Computed values

HfZr2Ti3Nb3Pd3 in Cmm2, #35 by PBEsol → longitudinal speed of sound in a polycrystal 5.005 km/s, transverse speed of sound in a polycrystal 2.440 km/s, elastic Debye temperature 315.7 K
BiSbOS2 in P4/nmm, #129 by LDA → volume 20.1 Å³ per atom